r2SCAN+rVV10 predicts that the P21/c monoclinic phase of HfO2 with Al dopants at 12.5% of cation sites and charge-neutralizing O vacancies at 3.12% of sites (epitaxial constraint: polar phase (111), biaxial strain +2%, orientation of lowest energy for this phase, 1 SQS, Hf28Al4O62) (remark: the monoclinic phase is strongly distorted) has a Born effective charge Z* of Al (average) of 3.21 e, a Born effective charge Z* of Hf (average) of 5.14 e and a Born effective charge Z* of O (average) of -2.53 e. r2SCAN+rVV10 predicts that wurtzite AlN with Sc on 25% of the cation sites, with the dopants confined to every second basal plane (stress-free, Al36Sc12N48 cell) has a mean Z*⊥(Al), perpendicular to c of 2.60 e, an average Born effective charge of Al along the c axis of 2.73 e, a mean Z*⊥(Sc), perpendicular to c of 3.09 e, an average Born effective charge of Sc along the c axis of 3.09 e, a mean Z*⊥(N), perpendicular to c of -2.72 e and an average Born effective charge of N along the c axis of -2.82 e. r2SCAN+rVV10 gives wurtzite-structure AlN with 4.17% of its cation sites occupied by B (no applied stress, one SQS realization with cell contents Al46B2N48) a mean Z*⊥(Al), perpendicular to c of 2.53 e, an average Born effective charge of Al along the c axis of 2.69 e, a mean Z*⊥(B), perpendicular to c of 2.39 e, an average Born effective charge of B along the c axis of 2.33 e, a mean Z*⊥(N), perpendicular to c of -2.52 e and an average Born effective charge of N along the c axis of -2.68 e. r2SCAN+rVV10 predicts that wz-Al0.83Sc0.17N with O impurities on 6.25% of anion lattice sites, compensated by vacancies on 2.08% of cation lattice sites (no applied stress, one SQS realization with cell contents Al39Sc8N45O3) has a mean Z*⊥(Al), perpendicular to c of 2.58 e, an average Born effective charge of Al along the c axis of 2.71 e, a mean Z*⊥(Sc), perpendicular to c of 2.95 e, an average Born effective charge of Sc along the c axis of 3.31 e, a mean Z*⊥(N), perpendicular to c of -2.61 e and an average Born effective charge of N along the c axis of -2.80 e. r2SCAN+rVV10 predicts that wurtzite AlN with Mg on 25% of the cation sites and Ge on 25% of the cation sites (stress-free, one quasi-random Al24Mg12Ge12N48 cell) has a mean Z*⊥(Al), perpendicular to c of 2.57 e, an average Born effective charge of Al along the c axis of 2.69 e, a mean Z*⊥(Mg), perpendicular to c of 1.84 e, an average Born effective charge of Mg along the c axis of 1.99 e, a mean Z*⊥(Ge), perpendicular to c of 3.05 e and an average Born effective charge of Ge along the c axis of 3.16 e. r2SCAN+rVV10 predicts that Al/Ta co-substituted Pca2₁ HfO2 (Al on 12.5% of cation sites, Ta on 12.5% of cation sites) (no applied stress, one SQS realization with cell contents Hf24Al4Ta4O64) has a Born effective charge Z* of Al (average) of 3.37 e, a Born effective charge Z* of Hf (average) of 5.20 e, a Born effective charge Z* of Ta (average) of 6.10 e and a Born effective charge Z* of O (average) of -2.54 e. r2SCAN+rVV10 gives wurtzite-structure AlN with 4.17% of its cation sites occupied by Y (no applied stress, one SQS realization with cell contents Al46Y2N48) a mean Z*⊥(Al), perpendicular to c of 2.54 e, an average Born effective charge of Al along the c axis of 2.69 e, a mean Z*⊥(Y), perpendicular to c of 3.21 e, an average Born effective charge of Y along the c axis of 3.34 e, a mean Z*⊥(N), perpendicular to c of -2.57 e and an average Born effective charge of N along the c axis of -2.72 e. r2SCAN+rVV10 gives wurtzite Al0.75Sc0.25N with Si on 6.25% of the cation sites and compensating vacancies on 2.08% of the cation sites ((0001) film at -2% biaxial strain, one quasi-random Al32Sc12Si3N48 cell) a mean Z*⊥(Al), perpendicular to c of 2.61 e, an average Born effective charge of Al along the c axis of 2.71 e, a mean Z*⊥(Sc), perpendicular to c of 3.03 e, an average Born effective charge of Sc along the c axis of 3.25 e, a mean Z*⊥(Si), perpendicular to c of 3.18 e and an average Born effective charge of Si along the c axis of 3.38 e. r2SCAN+rVV10 predicts that wurtzite AlN:Zr with 12.5% cation-site substitution and 4.17% of cation sites vacant for charge compensation (no applied stress, one SQS realization with cell contents Al40Zr6N48) has a mean Z*⊥(Al), perpendicular to c of 2.60 e, an average Born effective charge of Al along the c axis of 2.76 e, a mean Z*⊥(Zr), perpendicular to c of 3.82 e, an average Born effective charge of Zr along the c axis of 4.23 e, a mean Z*⊥(N), perpendicular to c of -2.65 e and an average Born effective charge of N along the c axis of -2.83 e. r2SCAN+rVV10 gives t-ZrO2:Al (P42/nmc) with 6.25% Al on the cation sublattice and 1.56% charge-compensating V_O on the O sublattice (epitaxial constraint: polar phase (001), biaxial strain -3%, orientation of lowest energy for this phase, 1 SQS, Zr30Al2O63) a Born effective charge Z* of Al (average) of 3.25 e, a Born effective charge Z* of Zr (average) of 5.36 e and a Born effective charge Z* of O (average) of -2.66 e. r2SCAN+rVV10 gives w-AlN with Zn at 6.25% of the metal sites and charge-balancing vacancies at 2.08% of the N sites (no applied stress, one SQS realization with cell contents Al45Zn3N47) a mean Z*⊥(Al), perpendicular to c of 2.53 e, an average Born effective charge of Al along the c axis of 2.67 e, a mean Z*⊥(Zn), perpendicular to c of 1.63 e, an average Born effective charge of Zn along the c axis of 1.92 e, a mean Z*⊥(N), perpendicular to c of -2.52 e and an average Born effective charge of N along the c axis of -2.68 e. r2SCAN+rVV10 predicts that wurtzite AlN with Ca on 16.7% of the cation sites and Sn on 16.7% of the cation sites (stress-free, one quasi-random Al32Ca8Sn8N48 cell) has a mean Z*⊥(Al), perpendicular to c of 2.59 e, an average Born effective charge of Al along the c axis of 2.67 e, a mean Z*⊥(Ca), perpendicular to c of 2.14 e, an average Born effective charge of Ca along the c axis of 2.20 e, a mean Z*⊥(Sn), perpendicular to c of 3.20 e and an average Born effective charge of Sn along the c axis of 3.43 e. r2SCAN+rVV10 gives wurtzite-structure Al0.67Sc0.33N with 8.33% of its cation sites occupied by Lu (no applied stress, one SQS realization with cell contents Al28Sc16Lu4N48) a mean Z*⊥(Al), perpendicular to c of 2.67 e, an average Born effective charge of Al along the c axis of 2.76 e, a mean Z*⊥(Sc), perpendicular to c of 3.02 e, an average Born effective charge of Sc along the c axis of 3.27 e, a mean Z*⊥(Lu), perpendicular to c of 2.84 e and an average Born effective charge of Lu along the c axis of 3.16 e. r2SCAN+rVV10 predicts that wurtzite Al0.67Sc0.33N:Ti with 6.25% cation-site substitution and 2.08% of cation sites vacant for charge compensation (no applied stress, one SQS realization with cell contents Al28Sc16Ti3N48) has a mean Z*⊥(Al), perpendicular to c of 2.69 e, an average Born effective charge of Al along the c axis of 2.82 e, a mean Z*⊥(Sc), perpendicular to c of 3.07 e, an average Born effective charge of Sc along the c axis of 3.38 e, a mean Z*⊥(Ti), perpendicular to c of 3.58 e and an average Born effective charge of Ti along the c axis of 4.11 e. r2SCAN+rVV10 predicts that wurtzite-structure AlN with 16.7% of its cation sites occupied by Dy (no applied stress, one SQS realization with cell contents Al40Dy8N48) has a mean Z*⊥(Al), perpendicular to c of 2.59 e, an average Born effective charge of Al along the c axis of 2.71 e, a mean Z*⊥(Dy), perpendicular to c of 3.11 e, an average Born effective charge of Dy along the c axis of 3.35 e, a mean Z*⊥(N), perpendicular to c of -2.67 e and an average Born effective charge of N along the c axis of -2.81 e. r2SCAN+rVV10 gives wurtzite Al0.75Sc0.25N with Zr on 6.25% of the cation sites and compensating vacancies on 2.08% of the cation sites ((0001) film at +3% biaxial strain, one quasi-random Al32Sc12Zr3N48 cell) a mean Z*⊥(Al), perpendicular to c of 2.66 e, an average Born effective charge of Al along the c axis of 2.88 e, a mean Z*⊥(Sc), perpendicular to c of 2.98 e, an average Born effective charge of Sc along the c axis of 3.51 e, a mean Z*⊥(Zr), perpendicular to c of 3.84 e and an average Born effective charge of Zr along the c axis of 4.71 e. r2SCAN+rVV10 predicts that wurtzite-structure Al0.75Sc0.25N with 16.7% of its cation sites occupied by Ga ((0001) film, equibiaxial strain +2%, one SQS realization, cell contents Al28Sc12Ga8N48) has a mean Z*⊥(Al), perpendicular to c of 2.62 e, an average Born effective charge of Al along the c axis of 2.75 e, a mean Z*⊥(Ga), perpendicular to c of 2.68 e, an average Born effective charge of Ga along the c axis of 2.83 e, a mean Z*⊥(Sc), perpendicular to c of 2.97 e and an average Born effective charge of Sc along the c axis of 3.35 e. r2SCAN+rVV10 gives wurtzite AlN with Mg on 25% of the cation sites and Ti on 25% of the cation sites (stress-free, one quasi-random Al24Mg12Ti12N48 cell) a mean Z*⊥(Al), perpendicular to c of 2.70 e, an average Born effective charge of Al along the c axis of 2.83 e, a mean Z*⊥(Mg), perpendicular to c of 1.92 e, an average Born effective charge of Mg along the c axis of 2.10 e, a mean Z*⊥(Ti), perpendicular to c of 3.42 e and an average Born effective charge of Ti along the c axis of 3.66 e. r2SCAN+rVV10 gives wurtzite-structure Al0.67Sc0.33N with 8.33% of its cation sites occupied by Gd (no applied stress, one SQS realization with cell contents Al28Sc16Gd4N48) a mean Z*⊥(Al), perpendicular to c of 2.67 e, an average Born effective charge of Al along the c axis of 2.75 e, a mean Z*⊥(Sc), perpendicular to c of 3.02 e, an average Born effective charge of Sc along the c axis of 3.29 e, a mean Z*⊥(Gd), perpendicular to c of 3.19 e and an average Born effective charge of Gd along the c axis of 3.36 e. r2SCAN+rVV10 predicts that wurtzite-structure Al0.67Sc0.33N with 8.33% of its cation sites occupied by La ((0001) film, equibiaxial strain +2%, one SQS realization, cell contents Al28Sc16La4N48) has a mean Z*⊥(Al), perpendicular to c of 2.68 e, an average Born effective charge of Al along the c axis of 2.78 e, a mean Z*⊥(Sc), perpendicular to c of 3.02 e, an average Born effective charge of Sc along the c axis of 3.39 e, a mean Z*⊥(La), perpendicular to c of 3.80 e and an average Born effective charge of La along the c axis of 3.76 e. r2SCAN+rVV10 gives wurtzite-structure AlN with 8.33% of its cation sites occupied by Sc ((0001) film, equibiaxial strain +1%, one SQS realization, cell contents Al44Sc4N48) a mean Z*⊥(Al), perpendicular to c of 2.56 e, an average Born effective charge of Al along the c axis of 2.72 e, a mean Z*⊥(Sc), perpendicular to c of 2.92 e, an average Born effective charge of Sc along the c axis of 3.20 e, a mean Z*⊥(N), perpendicular to c of -2.59 e and an average Born effective charge of N along the c axis of -2.76 e. r2SCAN+rVV10 predicts that wurtzite AlN with Ca on 4.17% of the cation sites and Zr on 4.17% of the cation sites (stress-free, one quasi-random Al44Ca2Zr2N48 cell) has a mean Z*⊥(Al), perpendicular to c of 2.56 e, an average Born effective charge of Al along the c axis of 2.71 e, a mean Z*⊥(Ca), perpendicular to c of 2.17 e, an average Born effective charge of Ca along the c axis of 2.21 e, a mean Z*⊥(Zr), perpendicular to c of 3.73 e and an average Born effective charge of Zr along the c axis of 4.19 e. r2SCAN+rVV10 predicts that tetragonal (P42/nmc) ZrO2 co-doped with Al on 6.25% and Gd on 6.25% of the cation sites, with compensating vacancies on 3.12% of the O sites (no applied stress, one SQS realization with cell contents Zr28Al2Gd2O62) has a Born effective charge Z* of Al (average) of 3.17 e, a Born effective charge Z* of Zr (average) of 5.35 e, a Born effective charge Z* of Gd (average) of 4.06 e and a Born effective charge Z* of O (average) of -2.65 e. r2SCAN+rVV10 predicts that wurtzite-structure Al0.75Sc0.25N with 2.08% of its cation sites occupied by In (no applied stress, one SQS realization with cell contents Al35Sc12InN48) has a mean Z*⊥(Al), perpendicular to c of 2.61 e, an average Born effective charge of Al along the c axis of 2.73 e, a mean Z*⊥(Sc), perpendicular to c of 2.98 e, an average Born effective charge of Sc along the c axis of 3.24 e, a mean Z*⊥(In), perpendicular to c of 2.68 e and an average Born effective charge of In along the c axis of 2.76 e.